The reaction Si-H* + SiH3Cl → Si-SiH3* + HCl on Si(110):H with one Si–H bond per top-layer atom (A = 1.25 nm² per cell) was studied in r²SCAN+rVV10, where its length of the new Si-Si bond in the product equals 2.35 Å.